formula & symmetry & system & functional & remark & result \\
\hline
AlSb & - & lithium interstitial, optimal growth conditions for doping, Li at -0.85 eV on a chemical-potential scale where the pure element is 0 & r2SCAN+rVV10 with HSE06 band edges + a hydrogenic model with r2SCAN's band mass & a lower state may be missing; not checked against measurements & defect formation energy ΔH_D,q (q = 0, E_F = E_V) 1.35 eV \\
zircon (ZrSiO4) & - & aluminum interstitial, optimal growth conditions for doping, Al at -1.3 eV on a chemical-potential scale where the pure element is 0 & r2SCAN with HSE06 band edges & a lower state may be missing; an unsure finite-size correction; not checked against measurements & defect formation energy ΔH_D,q (q = +3, E_F = E_V) -8.52 eV; energy of defect formation with the Fermi level at the gap centre 1.15 eV \\
YAG (Y3Al5O12) & Ia-3d & interstitial B, in the growth that favours it most, with chemical potentials relative to the elements of -0.09 eV for B & r2SCAN with HSE06 band edges & a lower state may be missing; not checked against measurements & defect formation energy ΔH_D,q (q = -2, E_F = E_V) 17.11 eV; defect formation energy ΔH_D,q (q = -3, E_F = E_V) 23.17 eV \\
tetragonal PbTiO3 & P4mm & sulfur replacing oxygen, Wyckoff 1b, 1 × Ti at ⟨d⟩ = 1.76 Å, all Δμ = 0 relative to the elements & HSE06 & an unsure finite-size correction; not checked against measurements & defect formation energy ΔH_D,q (q = +6, E_F = E_V) -0.22 eV \\